{"compound": "Al substituting for Ta at the (11-21) twin boundary in WC-type TaN", "system": "substituting on the most open Ta site, one solute atom per 0.66 nm²", "method": "r2SCAN", "remark": "not checked against measurements", "segregation energy from substitutional solution in the TaN bulk (negative when the solute is bound) [eV]": -1.43}